First-principles data

r²SCAN molecular dynamics gives the recoil ejection of H from the surface of initially clean asymmetric-dimer Si(100)-p(2×2) with HBr added to a coverage of 3.4 × 10¹⁴ cm⁻² (kick along the outward normal to the H atom, which has 1 H-Si bond to the surface and lies 0.62 Å below the highest atom, 1.18 nm² cell at 0 K) (remark: this method missed its lab check on differences between elements' cohesive energies) a minimum recoil kinetic energy needed to escape the surface of 3.62 eV and a threshold recoil energy as a multiple of the removal energy without relaxation of 1.03.
r²SCAN molecular dynamics predicts that the recoil ejection of MoF2 from the surface of F/Mo(110) at a coverage of 4.8 atoms/nm² (kick along the outward normal to the group MoF2 as a whole with ligands that it shared with its neighbours, which has 10 Mo-Mo and 4 F-Mo bonds to the surface and whose Mo lies 1.37 Å below the highest atom, 0.84 nm² cell at 0 K) (remark: this method missed its lab check on differences between elements' cohesive energies; the threshold for a recoil of one of its atoms alone could be quite different) has a minimum recoil kinetic energy needed to escape the surface of 9.52 eV and a threshold recoil energy as a multiple of the removal energy without relaxation of 0.89.
r²SCAN molecular dynamics gives the recoil ejection of F from the surface of monolayer MoS2 with 2.9 F per nm² added (kick along the outward normal to the F atom, which has 1 F-Mo bond to the surface and is outermost, 1.40 nm² cell at 0 K) (remark: not checked against measurements) a minimum recoil kinetic energy needed to escape the surface of 5.40 eV and a threshold recoil energy as a multiple of the removal energy without relaxation of 1.10.
r²SCAN molecular dynamics predicts that the recoil ejection of Cl from the surface of siloxane-reconstructed bare α-quartz SiO2(0001) after addition of HCl at 0.7 nm⁻² (kick along the outward normal to the Cl atom, which has 1 Cl-Si bond to the surface and is outermost, 1.44 nm² cell at 0 K) (remark: not checked against measurements) has a minimum recoil kinetic energy needed to escape the surface of 5.99 eV and a threshold recoil energy as a multiple of the removal energy without relaxation of 1.19.
r²SCAN molecular dynamics predicts that the recoil ejection of Ge from the surface of bare Si0.5Ge0.5(100), with buckled dimers (p(2×2)) (kick along the outward normal to the Ge atom, which has 3 Ge-Ge and 1 Ge-Si bonds to the surface and lies 1.50 Å below the highest atom, 1.22 nm² cell at 0 K) (remark: not checked against measurements; it probably has to squeeze past another atom) has a minimum recoil kinetic energy needed to escape the surface of 9.31 eV and a threshold recoil energy as a multiple of the removal energy without relaxation of 1.38.
r²SCAN molecular dynamics gives the recoil ejection of O from the surface of pristine amorphous HfO2 surface (kick along the outward normal to the O atom, which has 4 O-Hf bonds to the surface and lies 2.20 Å below the highest atom, 1.19 nm² cell at 0 K) (remark: not checked against measurements; a learned potential made the glass) a minimum recoil kinetic energy needed to escape the surface of 11.1 eV and a threshold recoil energy as a multiple of the removal energy without relaxation of 1.17.
r²SCAN molecular dynamics gives the recoil ejection of GaCl from the surface of reconstructed OH-terminated amorphous InGaZnO4 surface with 1.7 HCl/nm² added (kick along the outward normal to the group GaCl as a whole, which has 3 Ga-O bonds to the surface and whose Ga lies 1.71 Å below the highest atom, 1.16 nm² cell at 0 K) (remark: not checked against measurements; may be off, as the trajectory didn't conserve energy well; a learned potential made the glass; the threshold for a recoil of one of its atoms alone could be quite different) a threshold energy for recoil ejection of Ga in the form of GaCl(OH)2 of 8.81 eV.
r²SCAN molecular dynamics predicts that the recoil ejection of In from the surface of bare (110)-oriented In0.5Ga0.5As surface (kick 25° from the outward normal at a random open azimuth to the In atom, which has 3 In-As bonds to the surface and lies 0.71 Å below the highest atom, 1.46 nm² cell at 0 K) (remark: not checked against measurements; a weaker kick sends it skimming sideways, and might free it in the end) has a minimum recoil kinetic energy needed to escape the surface of 6.14 eV and a threshold recoil energy as a multiple of the removal energy without relaxation of 1.15.